Compound; Symmetry; Method; Result
rhombohedral trimagnesium dinitride; R3̄c; r2SCAN meta-GGA; highest polar longitudinal frequency 684 cm-1
Ruddlesden–Popper Nb₂SrLi₂O₇; I4/mmm; r2SCAN meta-GGA; formation energy -2.92 eV/atom